{"compound": "PbSb2O6-type SrSb2O6", "space_group": "P-31m", "system": "(0001) surface", "method": "r2SCAN", "remark": "may be polar", "surface energy [J/m²]": 2.20}
{"compound": "orthorhombic Ta2BN", "space_group": "Cmcm", "system": "(010) face", "method": "r2SCAN", "surface energy [J/m²]": 1.79}
{"compound": "tetragonal YHf2Ir2", "space_group": "I4/mmm", "system": "(001) face", "method": "r2SCAN", "surface energy [J/m²]": 1.57}
{"compound": "monoclinic MgZnSi2N4", "space_group": "Pc", "system": "(010) face", "method": "r2SCAN+rVV10", "surface energy [J/m²]": 2.32}
{"compound": "orthorhombic Ag48HgS23", "space_group": "Amm2", "system": "(100) face", "method": "r2SCAN", "surface energy [J/m²]": 0.40}
{"compound": "trigonal AgTi3S6", "space_group": "P-31m", "system": "(0001) face", "method": "r2SCAN", "surface energy [J/m²]": 0.33}
{"compound": "orthorhombic Mo4NiPt3", "space_group": "Pmmn", "system": "(001) face", "method": "r2SCAN", "surface energy [J/m²]": 2.35}
{"compound": "rhombohedral ScIn(BO3)2", "space_group": "R-3", "system": "(10-14) face", "method": "r2SCAN", "surface energy [J/m²]": 0.94}